Calculations on Al(C$_2$H$_5$)$_2$* dissociation into Al(C$_2$H$_5$)* and C$_2$H$_5$* on the Al/Ni-terminated NiAl(110) surface with optB88-vdW//rev-vdW-DF2 (remark: this method puts whole depositions too far uphill) yield a reaction energy (each species adsorbed separately) of 0.32 eV.
With transition-state theory with Eckart tunneling on PBE0-D3(BJ)//ωB97X-D3(BJ), we obtain for the gas-phase formation of WO$_2$(C$_2$H$_5$)Cl and Zn(C$_2$H$_5$)Cl from WO$_2$Cl$_2$ and Zn(C$_2$H$_5$)$_2$ via ligand exchange (remark: not checked against measurements; overstated, as the saddle lies below the reactants) a log10 of the rate constant in cm³ molecule⁻¹ s⁻¹ (100 °C, high-pressure limit) of -15.8, a log10 of the rate constant in cm³ molecule⁻¹ s⁻¹ (200 °C, high-pressure limit) of -15.9, a log10 of the rate constant in cm³ molecule⁻¹ s⁻¹ (300 °C, high-pressure limit) of -15.8 and a log10 of the rate constant in cm³ molecule⁻¹ s⁻¹ (400 °C, high-pressure limit) of -15.8.
With B2GP-PLYP-D3(BJ)//ωB97X-D3(BJ), we obtain for the gas-phase dissociative ionization e⁻ + BH(OH) → B(OH)⁺ + H + 2 e⁻ (remark: not checked against measurements) a thermochemical threshold energy at 0 K of 11.92 eV.
Calculations on I atom transfer from adsorbed SiClI$_2$ to the Si-terminated TaSi$_2$(10-12) surface, leaving SiClI* with harmonic transition-state theory on optB88-vdW//rev-vdW-DF2 (remark: the same calculation in rev-vdW-DF2 missed its lab check on barriers; the surface itself rearranges) yield a log10 of the backward rate constant in s⁻¹ (300 °C, per site at unit coverages) of 8.9.
With r2SCAN-D4//ωB97X-D3(BJ), we obtain for gaseous POI (name: iodooxophosphorus) (remark: not checked against measurements) a vertical ionization energy of 9.88 eV, an adiabatic ionization energy of 9.72 eV, a vertical electron affinity of 1.49 eV, an adiabatic electron affinity of 1.85 eV and an anion vertical detachment energy of 1.97 eV.
Calculations on inward hopping of H at the Al termination of RuAl(100) (H coverage 9.8 nm⁻² (7 per cell), least strongly bound atom, lowest-energy adsorption site → lowest-energy subsurface site (depth ≤ 2.15 Å), others stay on the surface) with BEEF-vdW on rescaled rev-vdW-DF2 geometries (remark: not checked against measurements) yield an overall barrier (without zero-point energy) of 1.03 eV.
Calculations on the gas-phase reaction GaMe2(StBu) → GaMe2(SH) + Me2C=CH2 with transition-state theory on r2SCAN-D4//PBE0-D3(BJ) (remark: not checked against measurements) yield a log10 of the high-pressure rate constant in s⁻¹ (200 °C) of -7.9, a log10 of the high-pressure rate constant in s⁻¹ (300 °C) of -4.0 and a log10 of the high-pressure rate constant in s⁻¹ (400 °C) of -1.2.
Calculations on a Zn atom (bonded to 4 O; 1.99 Å from the defect) at an O vacancy (charge +2; the missing O was bonded to 1 In and 3 Zn; nearest metals Zn at 2.0 Å, Zn at 2.2 Å, In at 2.4 Å, Zn at 2.7 Å and Zn at 3.3 Å) in amorphous In-Zn-O with In:Zn = 1:2 with HSE06 on r2SCAN geometries (remark: such values missed their lab check; a learned potential made the glass; includes a lasting rearrangement of the glass) yield a quadrupole coupling C_Q of ⁶⁷Zn of 44.6 MHz.
Calculations on the reaction RhF(CO)$_2$(g) + e⁻ → Rh(CO)$_2$⁺(g) + F(g) + 2e⁻ with PBE0-D3(BJ)//ωB97X-D3(BJ) (remark: not checked against measurements; a ground state's spin is unsure) yield a thermochemical threshold energy at 0 K of 12.16 eV.
With PBEsol ΔSCF on r2SCAN geometries, we obtain for the $\mathrm{V_{B}}$-$\mathrm{H_{i}}$ associate in cubic BN (charge -2, atom: N with 1 H at 1.05 Å and 3 B at 1.54 Å, 1.1 Å from the defect) (remark: such values missed their lab check) a core-level N 1s binding-energy shift (relative to the perfect crystal) of -1.36 eV.
Calculations on a shorted capacitor of polar (Pca21) Hf0.5Zr0.5O2 (001) between Nb(110) electrodes (8 cation planes thick, ordered alloy, bcc Nb strained to fit the film, abrupt single-domain model, polarization counted from cubic fluorite) with TASK on r2SCAN+rVV10 geometries (remark: the same calculation in r2SCAN+rVV10 missed its lab check; includes any change in the interface's bonding) yield a change in the electron barrier on polarization switching (pointing away from the electrode minus toward it) of 0.27 eV.
With RPBE//rev-vdW-DF2, we obtain for the reaction IrCl(CO)3(g) + 1/2 [AlI3]2(g) → Ir(s) + AlClI2(g) + 3 CO(g) + 1/2 I2(g) (remark: this method missed its lab check, putting depositions too far uphill) an electronic reaction energy of 2.33 eV, a reaction free energy with each gas at 1 bar (200 °C) of 0.11 eV, a reaction free energy with each gas at 1 bar (300 °C) of -0.31 eV and a reaction free energy with each gas at 1 bar (400 °C) of -0.72 eV.